Computed values

CuAu-type InGaAs₂, Si hopping between interstitial positions, an ordered alloy, path: the lowest for long-range travel within one plane, charge +2
functional: r2SCAN
remark: not checked against measurements
E_mig: 0.77 eV